Calculated properties

formula & symmetry & case & expt. & method & remark & result \\
\hline
ZnSe & P42/mnm, No. 136 & - & ZnSe (zincblende, F-43m): electron mass 0.14 m_e (300 K) & r2SCAN & - & electron effective mass 0.14 m_e \\
TaNbGaC & Pm, No. 6 & periodic 1/1 multilayer & - & PET-MAD-S 1.6 (machine-learned potential) & - & formation energy -0.61 eV/atom \\
Mn2FeIr2CoGa2 & P-4m2 & - & - & HSE06 & doubtful: the cell's symmetry or starting geometry may have kept it from a lower structure & density of states within about 0.4 eV of the Fermi level 0.324 states/eV per atom; spin polarisation near the Fermi level -13.80 % \\
Pt2Rh2CuAl3 & Pmmm & 1 + 1 superlattice & - & PBEsol+DMFT & - & largest lasting moment of a d shell in the paramagnet 0.035 μB; largest instantaneous moment of a d shell 1.117 μB; mass enhancement of the quasiparticles 1.047 \\
MgTiIrZn & F-43m, No. 216 & - & - & LDA & - & calculated band gap 0.00 eV \\
RhAl4 & I4/m, No. 87 & - & - & MACE-MPA-0 (machine-learned potential) & - & bulk modulus 129 GPa \\
Fe6RuIr & P-6m2 & 1 + 1 superlattice & - & TM & doubtful: it includes the strain energy of another functional's geometry & formation energy 0.11 eV/atom \\
AgCuCoSn & Pmmm, No. 47 & - & - & r2SCAN & - & volume 14.8 Å³/atom \\
Nb5V5Cr2 & Pmmm & 1 + 1 superlattice & - & optPBE-vdW & - & density of states within about 0.4 eV of the Fermi level 1.312 states/eV per atom \\
omega-Ti & - & - & - & PBEsol & - & density of states within about 0.4 eV of the Fermi level 1.146 states/eV per atom \\
GdYIn2Al4 & P4/mmm, No. 123 & periodic 1/1 multilayer & - & PBEsol+SOC & - & density of states within about 0.4 eV of the Fermi level 0.443 states/eV per atom; largest spin moment on one atom 6.759 μB; largest orbital moment on one atom, in size 0.044 μB \\
Mn2Fe4SnSi & P4/mmm & 1 + 1 superlattice & - & PBEsol & - & density of states within about 0.4 eV of the Fermi level 0.887 states/eV per atom; largest spin moment on one atom 2.916 μB; magnetocrystalline anisotropy (positive for an easy axis) -0.036 meV/atom; magnetocrystalline anisotropy per volume (positive for an easy axis) -0.501 MJ/m³; orbital moment of the most magnetic element 0.012 μB \\
LaNbVSi2C & P4/mmm & 2 + 2 superlattice & - & PBEsol & - & volume 16.2 Å³/atom \\
ordered YSi0.5Ge0.5 & Amm2, No. 38 & periodic 1/1 multilayer & - & LDA & - & density of states within about 0.4 eV of the Fermi level 0.540 states/eV per atom \\
ScCoBC & Pmm2, No. 25 & periodic 1/1 multilayer & - & WC & - & density of states within about 0.4 eV of the Fermi level 0.560 states/eV per atom \\
LiCu3 & I4/mmm, No. 139 & - & - & r²SCAN+SOC & - & density of states within about 0.4 eV of the Fermi level 0.276 states/eV per atom \\
KInSb & C2/m, No. 12 & - & - & r2SCAN & - & volume 36.5 Å³/atom \\
HfGeO4 & I41/a, No. 88 & - & - & WC & doubtful & hole mass (harmonic mean over directions) 1.383 m_e \\
Pt3Cu2 & R-3m, No. 166 & - & - & PBEsol & - & formation energy -0.05 eV/atom \\
UAsS & P4/nmm, No. 129 & - & - & HSE06 & doubtful: it includes the strain energy of another functional's geometry & formation energy -1.54 eV/atom \\
IrSnSe & P21/c, No. 14 & - & - & HSE06 & - & calculated band gap 0.99 eV \\
TaTi & P4/mmm, No. 123 & periodic 3/3 multilayer & - & PET-MAD-S 1.6 (machine-learned potential) & - & volume 17.7 Å³/atom \\
MgZr2 & R-3m & - & - & r2SCAN & - & volume 23.5 Å³/atom \\
Ca2SiGeO6 & Fm-3m, No. 225 & periodic 1/1 multilayer & - & PBEsol & - & elastic Debye temperature 845.7 K \\
Hf2CoIrNi2Si6 & R3m & 1 + 1 superlattice & - & r2SCAN & - & density of states within about 0.4 eV of the Fermi level 0.309 states/eV per atom \\
MgAu2Al & P63/mmc, No. 194 & - & - & r2SCAN & - & formation energy -0.54 eV/atom \\
Ag2ZnGeTe4 & I-4, No. 82 & - & - & optPBE-vdW & - & formation energy -0.16 eV/atom \\
MgPb2SnSe2S2 & Cm, No. 8 & periodic 1/1 multilayer & - & SCAN+rVV10 & doubtful: it includes the strain energy of another functional's geometry & formation energy -0.75 eV/atom \\
Rb2Al2AsP & P2/m, No. 10 & periodic 1/1 multilayer & - & HSE06 & - & formation energy -0.52 eV/atom \\
ScTiGa & P4/nmm & - & - & r2SCAN & - & calculated band gap 0.00 eV \\
ZrHfSi2 & Pmn21 & - & - & PBEsol & - & volume 17.0 Å³/atom \\
LuScH2Br4 & P-3m1, No. 164 & periodic 2/2 multilayer & - & r²SCAN+D3(BJ) & - & volume 20.1 Å³/atom \\